{"formula": "CaMg5As4", "sg": "P-3m1", "xc": "SG4", "remark": "doubtful: it includes the strain energy of another functional's geometry", "enthalpy of formation [eV per atom]": -0.73}
{"formula": "Au₇Ag₂", "sg": "No. 162", "case": "neutral interstitial argon atom (Arᵢ), Au-rich case, periodic cell with 27 atoms", "xc": "PBEsol", "E_f [eV]": 9.02}
{"formula": "Ti₂Si₅C₇", "sg": "No. 160", "xc": "LAK", "calculated largest energy gap near the Fermi level [eV]": 1.423, "calculated gap between the highest occupied and lowest unoccupied levels [eV]": 1.423}
{"formula": "ordered TaSi₀.₅Ge₁.₅", "sg": "No. 38", "xc": "LDA", "remark": "doubtful: it includes the strain energy of another functional's geometry", "enthalpy of formation [eV per atom]": -0.30}
{"formula": "BaSbAs", "sg": "P3m1", "xc": "HSE06", "remark": "doubtful: it includes the strain energy of another functional's geometry", "enthalpy of formation [eV per atom]": -0.78}
{"formula": "NiWP2", "sg": "P63/mmc", "case": "(10-10) surface, 5.7 Å film", "xc": "HSEsol", "density of states within about 0.2 eV of the Fermi energy [states/eV per atom]": 0.439}
{"formula": "Mg3Y3RhPd2", "sg": "P-62m", "case": "(10-10) surface, 19.0 Å film", "xc": "r2SCAN", "workfunction [eV]": 3.07}
{"formula": "KCdBiCl6", "sg": "P312", "case": "(11-20) surface, 10.4 Å film", "xc": "HSE06", "calculated minimum vertical band gap [eV]": 4.536}
{"formula": "Ca₂LaIn₉", "sg": "No. 123", "case": "substitutional cadmium impurity at the indium site (Cd_In) (site 4 of 4), 1 of 18 replaced", "xc": "r2SCAN", "density of states within about 0.4 eV of the Fermi energy [states/eV per atom]": 0.459}
{"formula": "InAlNSb", "sg": "No. 156", "xc": "r2SCAN", "volume [Å³/atom]": 21.6}
{"formula": "WC-type MoN", "sg": "P-6m2", "case": "Sc substituting for Mo, 25% Sc", "xc": "MS-B86bl", "density of states within about 0.4 eV of the Fermi energy [states/eV per atom]": 0.273}
{"formula": "BeCdGeO₄", "sg": "No. 82", "case": "substitutional bismuth impurity at the germanium site (Bi_Ge), 1 of 5 replaced", "xc": "PBEsol", "ΔE_sub [eV]": 3.75}
{"formula": "Hf₆In₂N", "sg": "No. 164", "xc": "HSE06", "density of states within about 0.4 eV of the Fermi energy [states/eV per atom]": 0.607}
{"formula": "Ta2AuAl", "sg": "I4/mmm", "case": "(100) surface, 5.8 Å film", "xc": "r²SCAN+SOC", "density of states within about 0.2 eV of the Fermi energy [states/eV per atom]": 0.799}
{"formula": "Ir3Ni3GeSi5", "sg": "Pmm2", "xc": "PBEsol", "density of states within about 0.4 eV of the Fermi energy [states/eV per atom]": 0.310}
{"formula": "Ca3Mg4", "sg": "P63/m", "xc": "HSE06", "calculated band gap [eV]": 0.00}